First-principles data

When In4P3As [R-3m] is calculated with HSE06, the elastic tensor component C$_{33}$ is 127.4 GPa, the elastic tensor component C$_{44}$ is 47.18 GPa, the Poisson's ratio (Hill) is 0.291, the longitudinal sound velocity v$_l$ (polycrystalline) is 4.690 km s⁻¹, the polycrystalline shear wave velocity is 2.544 km s⁻¹ and the Debye temperature Θ$_D$ from the average sound velocity is 305.7 K.
We ran r2SCAN on SrCuO$_2$ [Cmcm, no. 63] (biaxially strained by -1% in the (010) plane) and found that its E$_{strained}$ − E$_{unstrained}$ is 1.498 meV per atom and its half-trace of the in-plane stress tensor (compression negative) is -1.646 GPa.
When Ba$_2$HfS$_4$ [I4/mmm, no. 139] (biaxially strained by -0.75% in the (001) plane) is calculated with r2SCAN (remark: without LO-TO splitting), the highest-frequency Γ mode without LO–TO splitting is 375 cm^-1.
When Ti$_2$AlO [P6$_3$/mmc, no. 194] is calculated with HSE12, the calculated electronic band gap is 0.0 eV.
We ran r2SCAN+D3(BJ) on Hf2TaSe3Te3 [P3m1] and found that its ΔE$_f$ is -1.0 eV atom⁻¹.
We ran HSE06 on W2MoGeC4 [P3m1] (-1% biaxial strain in the (11-20) plane) and found that its mean atomic volume is 12 Å3/atom.
When Pd$_3$Sn [Pmmn, no. 59] (keeping the Cu$_3$Sn lattice) is calculated with PET-OMAD-S (machine-learned potential) (remark: without LO-TO splitting), the highest-frequency Γ mode without LO–TO splitting is 309 cm^-1.
When KCuTe [Cmcm, no. 63] is calculated with HSE03 (remark: doubtful: it relaxed to a cell whose proportions differ from the given one's by over 8%), the calculated electronic band gap is 2.5 eV.
When CrRu$_2$Si [R-3m, no. 166] is calculated with HSE06, the highest spin magnetic moment among all atomic sites is 2.515 μB.
We ran PBEsol on SrIrSn [P4/nmm, no. 129] and found that its calculated electronic band gap is 0.0 eV.
When Hf$_2$InS [R3m, no. 160] is calculated with HSE06 (remark: doubtful: it includes the strain energy of another functional's geometry), the ΔE$_f$ is -0.8 eV atom⁻¹.
When Hf$_4$AgZnN$_2$ [P-6m2, no. 187] is calculated with HSE06, the mean atomic volume is 16 Å3/atom.